Compound  Space group  Case  Theory  Remark  Result
Sr2MoAgO6  No. 12  constrained to the Ba2MoAgO6 lattice  r2SCAN-L  -  calculated band gap 0.00 eV
Mn2SnSe4  I-42m  -  GGA-PBEsol  -  energy of formation -0.31 eV/atom
Zn2CdSnO4  No. 44  -  GGA-PBEsol  -  volume 15.9 Å³/atom
TiNb5Ge3  No. 146  -  PET-OMat-S (machine-learned potential)  -  energy of formation -0.03 eV/atom
SnGeP4Te8  No. 12  constrained to the SnGeAs4Te8 lattice  DFT-LDA  doubtful: the gap is so narrow that the bands may be crossed or inverted  calculated band gap 0.14 eV
MnPb3O8  No. 166  -  r2SCAN+rVV10  -  energy of formation -1.12 eV/atom
W2Hf3C5  No. 166  constrained to the W2Ti3C5 lattice  GGA-PBEsol  -  calculated band gap 0.00 eV
VSe2  No. 164  without spin polarization  r2SCAN+D3(BJ)  -  calculated band gap 0.00 eV
Ir4PtNi  Pm  -  GGA-PBEsol  -  net moment 0.06 μB/atom
h-BN  No. 194  -  GFN1-xTB (tight binding)  doubtful  hole mass (harmonic mean over directions) 1.250 m_e
Y3Zn2Ga  No. 164  +2.4% equibiaxial strain in (0001)  rev-vdW-DF2  -  density of states within about 0.2 eV of the Fermi level 0.930 states/eV per atom
TaW6Ru  No. 123  -  vdW-DF3-opt1  -  volume 15.8 Å³/atom
Au2CuGa4  C2/m  at 1 GPa  GGA-PBEsol  -  volume 17.0 Å³/atom
ordered WS0.75Se1.25  No. 6  +1.6% equibiaxial strain in (001)  DFT-LDA  -  calculated band gap 0.72 eV
Ti3Ta3C4  P3m1  -  r2SCAN meta-GGA  -  volume 12.8 Å³/atom
SrPb2SnTe3S  No. 6  -  GGA-PBEsol  doubtful  hole mass (harmonic mean over directions) 0.122 m_e
rutile MgF2  -  -2% equibiaxial strain in (001)  r2SCAN meta-GGA  -  energy relative to the unstrained cell 6.444 meV/atom; mean in-plane stress, positive in tension -4.404 GPa
KNaBeGeBr6  No. 146  constrained to the KNaBeGeCl6 lattice  r2SCAN meta-GGA  -  mean electron mass 0.99 m_e
Sc6FeAg2  No. 38  +0.8% equibiaxial strain in (010)  MACE-MPA-0 (machine-learned potential)  -  volume 21.0 Å³/atom
ordered RbTe0.75Se0.25  No. 6  +1.5% equibiaxial strain in (001)  GGA-PBEsol  -  hole mass (harmonic mean over directions) 0.591 m_e; energy relative to the unstrained cell 1.315 meV/atom; mean in-plane stress, positive in tension 0.378 GPa
CrFe2Ni9  No. 123  -  r2SCAN meta-GGA  doubtful  volume 10.9 Å³/atom
Au2Ag6As  No. 71  -  r2SCAN meta-GGA  -  bulk modulus 109 GPa
NbWS2Se2  No. 6  -  r2SCAN+D3(BJ)  -  density of states within about 0.4 eV of the Fermi level 0.346 states/eV per atom
Co4Ni4N  I4/mmm  +3.6% uniaxial strain along [001]  PBEsol+SOC  -  net moment 0.83 μB/atom
WV2C  Cmcm  -  PBEsol+DMFT  -  calculated band gap 0.00 eV
SnPTe3  No. 2  -  WC  doubtful: it includes the strain energy of another functional's geometry  energy relative to the P21/m order 42.18 meV/atom
Ta7Ag6  No. 166  -  optB88-vdW  -  density of states within about 0.4 eV of the Fermi level 0.827 states/eV per atom
TaMo2S3Se3  No. 8  +1% equibiaxial strain in (001)  rev-vdW-DF2  -  volume 19.8 Å³/atom
Rh3Cd2In  P4/mmm  -  GGA-PBEsol  without LO-TO splitting  top optical phonon 197 cm-1
PbMoF6  No. 149  -  LAK  -  net moment 0.25 μB/atom
MnRh2Pt6  No. 12  -  TM  not the ground state  net moment 0.44 μB/atom
BaLaNSe  No. 29  -  r2SCAN+D4  doubtful: it includes the strain energy of another functional's geometry  energy of formation -1.89 eV/atom